{"compound": "CdGe₂Se₂", "space_group": "P3̄m1, trigonal", "method": "DFT-HSE06", "heat of formation [eV per atom]": -0.34}
{"compound": "Hg₃Te₂S", "space_group": "Imm2, orthorhombic", "method": "Meep, on r2SCAN+rVV10", "ER of the wire-grid polarizer (WGP) at 193 nm [dB]": 24.0, "193 nm transmittance as a wire-grid polarizer [%]": 29}